the reaction MoO2I2* → MoO2I* + I* on Mo(110) precovered with 10.7 O per nm², 1.12 nm² cell
functional: harmonic transition-state theory on optB88-vdW//rev-vdW-DF2
remark: the same calculation in rev-vdW-DF2 missed its lab check on clean surfaces' barriers; the layer has a lower arrangement that the search missed; the barrier may be far too high, as the path may not begin at the reactant's lowest pose; the layer rearranges into a higher form than its reference, and a lower one may exist; no saddle was found on the path
log10 of the reaction probability per collision from the gas (300 °C, if the layer doesn't block it): 0.0

reaction Cu(hfac)2* → Cu(hfac)* + hfac* on Al-terminated θ-CuAl2(001) precovered with 15.9 Al per nm², 1.83 nm² cell, hfac: hexafluoroacetylacetonate
functional: harmonic transition-state theory on optB88-vdW//rev-vdW-DF2
remark: the same calculation in rev-vdW-DF2 missed its lab check on clean surfaces' barriers; may be too fast, as any rise to the separated fragments isn't counted
log10 of the reaction probability per collision from the gas (300 °C): 0.0

the reaction Ru(Me-amd)2(CO)2* → Ru(Me-amd)2(CO)* + CO* on Ru(0001) precovered with 10.1 H per nm², 1.59 nm² cell, Me-amd: N,N'-dimethylacetamidinate
functional: harmonic transition-state theory on rev-vdW-DF2
remark: this method missed its lab check on clean surfaces' barriers; the search may have missed a lower arrangement of the layer; any barrier to entering the layer is left out; may be too fast, as any rise to the separated fragments isn't counted
log10 of the reaction probability per collision from the gas (300 °C, if the layer doesn't block it): 0.0

surface reaction O2(ad) → 2 O(ad) on Rh(111) with coadsorbed acetylacetonate (acac) at 1.3 nm⁻², 1.57 nm² cell, acac: acetylacetonate
functional: harmonic transition-state theory on rev-vdW-DF2
remark: this method missed its lab check on clean surfaces' barriers; any barrier to entering the layer is left out
log10 of the reaction probability per collision from the gas (300 °C, if the layer doesn't block it): 0.0

fragmentation of adsorbed Si2H6 into adsorbed SiH3SiH2 and one hydrogen adatom on the Si-terminated (111) face of C54 TiSi2 precovered with bromine at an areal density of 8.8 atoms/nm², in-plane cell area 1.36 nm²
functional: harmonic transition-state theory on RPBE//rev-vdW-DF2
remark: the layer has a lower arrangement that the search missed; the surface itself rearranges; the search may have missed a lower arrangement of the layer; may include a further rebuilding of the surface; the layer is metastable
log10 of the reaction probability per collision from the gas (300 °C, if the layer doesn't block it): -23.5

reaction SiH3N(CH3)2* → N(CH3)2* + SiH3* on Si-terminated tetragonal MoSi2(112) precovered with 12.1 O per nm², in-plane cell area 1.24 nm²
functional: harmonic transition-state theory on rev-vdW-DF2
remark: this method missed its lab check on clean surfaces' barriers; the layer has a lower arrangement that the search missed; the surface itself rearranges; may include a further rebuilding of the surface; any barrier to entering the layer is left out; may be too fast, as any rise to the separated fragments isn't counted
log10 of the reaction probability per collision from the gas (300 °C, if the layer doesn't block it): -5.4